Crystal  Symmetry  Case  Method  Remark  Ionization energy [eV]
Ba<sub>2</sub>FeTaO<sub>6</sub> (barium iron tantalate)  #225  (110) surface, terminated by a half-occupied layer of O, with Ba<sub>2</sub>FeTaO<sub>2</sub> beneath, from the bulk band edges  HSE06  -  7.13
lithium palladium gallium fluoride (LiPdGaF<sub>6</sub>)  #163  (0001) surface, terminated by a half-occupied layer of Pd, with 3 F beneath, from the bulk band edges  r2SCAN  -  8.62
In7AlP8  F-43m  (110) surface, ending in In3AlP4 over P, from the bulk band edges  HSE06  -  5.69
titanium tin sulfide (Ti<sub>3</sub>Sn<sub>5</sub>S<sub>12</sub>)  #6  (001) surface, S-terminated, with Sn and S beneath, from the bulk band edges  HSE06  -  5.77
calcium zinc fluoride (CaZn<sub>2</sub>F<sub>6</sub>)  #162  (11-20) surface, terminated by 2 F, with F beneath, from the bulk band edges  r2SCAN  -  8.69
La4As2O3S6  Iba2  (110) surface, ending in S over As, S and La, from the bulk band edges  r2SCAN  -  6.41
TlSnPS<sub>4</sub>(100) slab  #33  S-terminated, with S and Tl beneath, from the bulk band edges  r2SCAN+rVV10  -  5.40
strontium manganese arsenide (SrMn<sub>2</sub>As<sub>2</sub>)  #139  (001) surface, terminated by a half-occupied layer of Sr, with As beneath, from the bulk band edges  r2SCAN  The ionisation energy lies outside the usual range, so it may be wrong  1.73
AgCuInF6  C2/c  (110) surface, ending in CuF2 (out of CuInF3) over F, InF (out of CuInF3) and Ag2F4, from the bulk band edges  r2SCAN  -  6.00
indium tungsten oxide (InWO<sub>4</sub>)  #65  (010) surface, O-terminated, with InWO<sub>2</sub> beneath, from the bulk band edges  r2SCAN+U  -  6.20
Al<sub>4</sub>SiO<sub>8</sub>(010) slab  #12  Al<sub>4</sub>SiO<sub>8</sub>-terminated, with Al<sub>4</sub>SiO<sub>8</sub> beneath, from the bulk band edges  HSE06  -  7.46
CrO (chromium monoxide)  #66  (110) surface, terminated by a half-occupied layer of Cr, with CrO<sub>2</sub> beneath, from the bulk band edges  r2SCAN+U  -  4.03
chalcopyrite copper gallium disulfide(101) slab  -  S-terminated, with Ga, S and Ga beneath, from the bulk band edges  r2SCAN  -  5.40
Ca5Nb4O15  P-3m1  (0001) surface, ending in Ca over 3 O, from the bulk band edges  HSE06  -  7.02
BiAsO4  I41/a  (001) surface, ending in 2 O over BiAs, from the bulk band edges  r2SCAN  -  7.78
iridium vanadium oxide (IrV<sub>3</sub>O<sub>9</sub>)  #15  (10-1) surface, O-terminated, with O beneath, from the bulk band edges  r2SCAN+U  -  7.06